Simulation summary

## amorphous Sn56Zn23In21 oxide
r2SCAN+rVV10 results
remark: a learned potential made the glass
mean Born charge (In): 3.32 e
mean Born charge (O): -2.07 e
mean Born charge (Sn): 4.01 e
mean Born charge (Zn): 2.20 e

## melt-quenched amorphous Si₆₇N₁₇H₁₆ (mass density 2.361 g cm⁻³)
r2SCAN+rVV10 results
remark: a learned potential made the glass
mean Born charge (H): -0.54 e
mean Born charge (N): -3.19 e
mean Born charge (Si): 0.95 e